DFT-r2SCAN run on In5GaAl3Sb3As6 (P31m, #157) (remark: doubtful: it includes the strain energy of another functional's geometry) finished: enthalpy of mixing ΔH_mix from the P3m1 end members Ga2AlSbAs2 and In2AlSbAs2 = -5.064 meV/atom